{"formula": "Mg2Ir3Zn3", "sg": "Amm2, no. 38", "xc": "MACE-MPA-0 (machine-learned potential)", "bulk modulus B [GPa]": 140}